First-principles data

Within optB88-vdW, TaWV2Ge2 (space group P4mm, no. 99) (remark: doubtful: the cell and its end members may not have kept one structure) is found to have an excess enthalpy over a mechanical mixture of P4/nmm TaVGe and P4/nmm WVGe of 5.149 meV/atom.